Task: estimate the GGA-PBE result for zinc-blende GaP (F-43m).
Answer: a-axis lattice constant 5.508 Å, ρ 4.003 g cm⁻³, average nearest-neighbour interatomic distance 2.385 Å and average bond length from Ga to its 4 closest atoms 2.385 Å
When it is measured, a = 5.45 Å (300 K) and the density is 4138 kg/m³ (zincblende, 298 K).

Task: estimate the GGA-PBE result for the trigonal CdHgS2 (11-20) surface (P3m1) (8.3 Å film).
Answer: electron affinity (EA) 4.47 eV

Q: What does GGA-PBEsol give for Cs3RbBr2I2 (I4mm)?
A: The ρ is 4.540 g cm⁻³, the average nearest-neighbour interatomic distance is 3.715 Å, the a-axis lattice constant is 6.141 Å, the c-axis length is 17.41 Å, the average bond length from Cs to its 14 closest atoms is 4.018 Å and the average bond length from Rb to its 14 closest atoms is 4.001 Å.

Task: estimate the GGA-PBE result for a neutral Cu vacancy in Mg2Cu3Zn (R-3m) (24-atom cell).
Answer: average outward displacement of the defect's nearest neighbors -0.048 Å and largest displacement of a host atom 0.095 Å

Q: What does optB88-vdW give for a 2D slab of 1T-niobium disulfide (P-3m1) (2 layers)?
A: The WF is 5.62 eV.

Q: What does GGA-PBEsol give for the hexagonal NiCu (11-20) surface (P-6m2) (6.2 Å film)?
A: The WF is 4.65 eV.

Q: What does GGA-PBE give for Sc2HfZrCo4In2 (Amm2)?
A: The DOS within ~0.4 eV of EF is 0.993 states/eV per atom.

Q: What does GGA-PBE give for orthorhombic aluminum niobate (Cmc2_1)?
A: The cell volume per atom is 12.3 Å³/atom.

Task: estimate the PET-OMat-S+D3(BJ) (machine-learned potential) result for V_{S} (q = 0) (site 3 of 5) in monoclinic W3MoS5Se3 (Cm) (24-atom cell, from the pure elements).
Answer: E_f 3.65 eV

Q: What does GGA-PBEsol give for monoclinic Ta2NbC3 (C2/m)?
A: The shortest nearest-neighbor distance is 2.205 Å.

Q: What does r²SCAN give for monoclinic InAl2AsBi2 (Cm)?
A: The cell volume per atom is 30.6 Å³/atom.

Task: estimate the GGA-PBE result for the MnP-type nickel monosilicide (1 0 0) surface (Pnma) (10.4 Å film).
Answer: WF 4.83 eV
Experimentally, NiSi (Pnma) has a work function of 4.84 eV.

Task: estimate the PW91 result for the (10-10) surface of NaSrAs (P-62m) (6.7 Å film).
Answer: calculated lowest direct band-gap energy E_dir 0.332 eV

Q: What does MACE-MPA-0 (machine-learned potential) give for the (001) surface of monoclinic ZrO2 (P21/c) (7.8 Å film)?
A: The specific surface energy is 1.03 J/m^2.
Experiment gives ZrO2 (monoclinic, P21/c) a mean surface energy of 1.9 J/m² (surface enthalpy, derived from calorimetric data).

Task: estimate the GGA-PBEsol result for trigonal InAlP2 (P3m1).
Answer: a-axis lattice constant 3.999 Å, c-axis length 6.585 Å, ρ 3.710 g cm⁻³, average nearest-neighbour interatomic distance 2.411 Å and average bond length from In to its 4 closest atoms 2.511 Å

Q: What does RPBE+D3 give for a 2D slab of rhombohedral In2SeS (R3m) (3 layers) (remark: doubtful)?
A: The electron affinity (EA) is 4.77 eV.